Calculated properties

| formula | case | method | remark | result |
|---|---|---|---|---|
| SiH4 adsorbed on Si(110), with one H on each top Si atom | coverage 0.80 per nm², intact | ωB97M-V//r2SCAN+rVV10 | not checked against measurements | E_ads (negative for stable adsorption) -0.19 eV |
| chlorine adatom on germanium (110) whose top-layer atoms each carry one hydrogen atom | adsorbate loading of 0.74 per nm² | RPBE-D3//r2SCAN+rVV10 | not checked against measurements; a bond of the surface opens | E_ads (negative for stable adsorption) -1.72 eV; adsorption energy E_ads, with ½ E(Cl2) as the adsorbate reference -0.42 eV |
| acetic acid adsorbed on β-Si3N4(0001) with 6.0 NH2 and 6.0 NH per nm² | coverage 0.67 per nm², intact | r2SCAN+rVV10 | not checked against measurements | E_ads (negative for stable adsorption) -0.76 eV |
| Al(CH3CH(CH2)CH3)Cl2 adsorbed on Al/Sc-terminated Al3Sc(111) | - | r2SCAN+rVV10//rev-vdW-DF2 | the same calculation in rev-vdW-DF2 missed its lab check | adsorption energy (negative values indicate binding) -1.98 eV; E_form using solid Al and CH4, HCl and H2 gases as references -1.34 eV |
| WCl5 on F-terminated monoclinic HfO2(-111), 18.3 F per nm² | molecularly adsorbed at 0.76 per nm² | rev-vdW-DF2//r2SCAN+rVV10 | not checked against measurements; the surface is metastable, as it has a lower form; a bond of the surface opens | E_ads (negative for stable adsorption) -1.02 eV |
| atomic Br on Ru(0001)-(1×1)-H (H in fcc hollows) | adsorbate loading of 0.99 per nm² | vdW-DF2 | not checked against measurements; a bond of the surface opens | E_ads (negative for stable adsorption) -1.85 eV; adsorption energy E_ads, with ½ E(Br2) as the adsorbate reference -0.79 eV |
| atomic Cl adsorbed on bare amorphous InGaZnO4 | adsorbate loading of 0.86 per nm² | r2SCAN+rVV10 | not checked against measurements; the gap nearly closes, so it's sensitive to the cell and method; one small patch, and a learned potential made the glass | E_ads (negative for stable adsorption) -2.04 eV; adsorption energy E_ads, with ½ E(Cl2) as the adsorbate reference -0.73 eV |
| AlMe3 adsorbed on amorphous SiO2 with 2.1 OSiMe3 and 2.1 OH per nm² | molecularly adsorbed at 0.69 per nm² | ωB97M-V//r2SCAN+rVV10 | not checked against measurements; distant slab atoms move, so it may depend on the cell's size; one small patch, and a learned potential made the glass; counts from the monomer, though the vapour can be largely dimers; the surface is metastable, as it has a lower form | E_ads (negative for stable adsorption) -1.16 eV |
| HCHO adsorbate on a clean TiN(100) substrate | molecularly adsorbed at 0.86 per nm² | rev-vdW-DF2 | the same calculation in r2SCAN+rVV10 missed its lab check | E_ads (negative for stable adsorption) -1.28 eV |
| Pt(MeCp)Me3 adsorbed on bare α-Al2O3(0001) | molecularly adsorbed at 0.73 per nm² | r2SCAN+rVV10 | not checked against measurements | E_ads (negative for stable adsorption) -1.30 eV |
| Mo((CH3)3CN)2Cl2 adsorbed on Mo(110) | - | r2SCAN+rVV10//rev-vdW-DF2 | the same calculation in rev-vdW-DF2 missed its lab check; some starts fell apart, so it may be short-lived | adsorption energy (negative values indicate binding) -6.12 eV; formation energy relative to Mo(s), CH4(g), NH3(g), HCl(g) and H2(g) 0.09 eV |
| F adatom on Ir(111) precovered with 7.8 F atoms per nm² | lateral cell area: 1.03 nm² | RPBE//rev-vdW-DF2 | the same calculation in rev-vdW-DF2 missed its lab check on clean surfaces | adsorption energy (negative values indicate binding) -2.98 eV; ΔΔE_ads vs. clean surface (positive = weaker binding) 0.20 eV |
| acetylacetone (enol) adsorbed on hydroxylated anatase TiO2(001), with 4.7 terminal OH per nm² | molecularly adsorbed at 0.78 per nm² | ωB97M-V//r2SCAN+rVV10 | not checked against measurements; the real surface's reconstruction is left out | E_ads (negative for stable adsorption) -1.08 eV |